## ScGaB2O6 (R-3, rhombohedral)
DFT-r2SCAN results
ΔHf: -2.8 eV atom⁻¹

## TaWCo3 (Cc, monoclinic)
DFT-PBEsol results
ΔHf: -0.1 eV atom⁻¹